Computed values

C4Cl3CoO4Pb [R3, rhombohedral] by rev-vdW-DF2 → theoretical band gap 1.61 eV
ordered Mg0.5Cd0.5S0.5Se0.5 [R3m, rhombohedral], on the lattice of MgZnSSe by r2SCAN+SOC → theoretical smallest direct gap 1.878 eV
ordered In0.4Ga0.4Al0.2Sb [C2221, orthorhombic] by r2SCAN → hole mass (harmonic mean over directions) 0.077 m_e, energy relative to the I-4m2 order -1.984 meV/atom
Ta3VNi2 [Fmm2] by r2SCAN+rVV10 → density of states within about 0.2 eV of the Fermi level 0.940 states/eV per atom
KLaAs [Imm2, orthorhombic], at 2 GPa by PET-MAD-S 1.6 (machine-learned potential) → volume 29.3 Å³/atom
BeMg3Te4 [P-4m2] by SevenNet-0 (machine-learned potential) → volume 31.3 Å³/atom
Mg3ZnSTeSe2 [Amm2] by PET-OMAD-S (machine-learned potential) → volume 25.8 Å³/atom
VGeO4 [Pmmn] by PET-OMat-S (machine-learned potential) → volume 10.0 Å³/atom
ZrMo2O8 (zirconium(IV) molybdate) [C2/m, monoclinic], -1.6% uniaxial strain along [001] by TASK → mean electron effective mass 1.04 m_e
La3AuGa5 [P-62m] by PET-OMat-S (machine-learned potential) → volume 23.5 Å³/atom
Cs2AgRhCl6 [Fm-3m, cubic], on the lattice of Rb2AgRhCl6 by HSE06 → theoretical smallest direct gap 2.333 eV, hole mass (harmonic mean over directions) 3.084 m_e
BeMnTe2 [I-42d, tetragonal] by PBEsol+SOC (remark: not the ground state) → net magnetic moment 1.25 μB/atom
Li2SrSe2 [P-3m1, trigonal] by HSE06 → theoretical band gap 3.83 eV
Fr2NaLiTe2 [P-4m2] by r2SCAN → formation energy -1.20 eV/atom
RuRhCo6 [Pmm2, orthorhombic], +2% biaxial strain in the (001) plane, other dimensions held by PBEsol → density of states within about 0.2 eV of the Fermi level 1.192 states/eV per atom, spin polarisation near the Fermi level -14.34 %, largest spin moment on one atom 1.681 μB, mean in-plane stress, positive in tension 10.24 GPa
Hf2CN4 [P-3m1, trigonal], +3% biaxial strain in the (0001) plane, other dimensions held by r2SCAN0 → theoretical band gap 4.33 eV
Sc2In3YSb6 [P3m1, trigonal] by LDA → theoretical band gap 0.00 eV
CsHBr2 [I4/mcm, tetragonal] by PBEsol → elastic constant C33 15.15 GPa, elastic constant C44 4.84 GPa, Poisson's ratio (Hill average) 0.307, longitudinal speed of sound in a polycrystal 2.206 km/s, transverse speed of sound in a polycrystal 1.164 km/s, elastic Debye temperature 120.1 K
InGa2TeSe2 [P3m1, trigonal], at 0.5 GPa by HSE06+D3 → theoretical smallest direct gap 0.932 eV
Cd3Zn2S4Se [Imm2] by r2SCAN (remark: doubtful: the gap is so narrow that the bands may be crossed or inverted) → theoretical smallest direct gap 0.499 eV
Ta4CrW3N4 [I4mm, tetragonal], +3% biaxial strain in the (001) plane by MACE-MPA-0 (machine-learned potential) → energy relative to the unstrained cell 31.96 meV/atom, mean in-plane stress, positive in tension 13.44 GPa
C2H4N2NiSe4 [P21/c, monoclinic], on the lattice of C2H4N2NiS4 by N12 → theoretical band gap 1.04 eV
CSe2 (carbon diselenide) [Pa-3, cubic] by rVV10 → formation energy 0.68 eV/atom
cubic Laves phase uranium dialuminide, +1% uniaxial strain along [001] by HSE06 → theoretical band gap 0.00 eV; vs lab value: unstrained UAl2 (Fd-3m): band gap 0 eV (a metal, no gap)